Calculated properties

[optB88-vdW] fluorite-type In₂Au, Ru-on-In substitution, 12.5% Ru substitution (remark: doubtful): net spin magnetic moment per cell = 1.47 Bohr magnetons